Computed values

Formula & Case & Theory & Remark & Result \\
\hline
amorphous indium gallium zinc oxide with an atomic ratio of In:Ga:Zn = 2:1:3 & 12 Ga atoms, defect-free, melt-quenched sample 6 & r²SCAN & not checked against measurements; a learned potential made the glass & initial-state ΔBE(Ga 1s), avg. of the 8 atoms bonded to 4 O vs. avg. of all Ga 0.11 eV; initial-state ΔBE(Ga 1s), avg. of the 4 atoms bonded to 5 O vs. avg. of all Ga -0.21 eV \\
Ga2O3 in the amorphous state & 72 Ga atoms, defect-free, melt-quenched sample 8 & r²SCAN & not checked against measurements; a learned potential made the glass & initial-state ΔBE(Ga 1s), avg. of the 38 atoms bonded to 4 O vs. avg. of all Ga 0.07 eV; initial-state ΔBE(Ga 1s), avg. of the 28 atoms bonded to 5 O vs. avg. of all Ga -0.05 eV; initial-state ΔBE(Ga 1s), avg. of the 6 atoms bonded to 6 O vs. avg. of all Ga -0.22 eV \\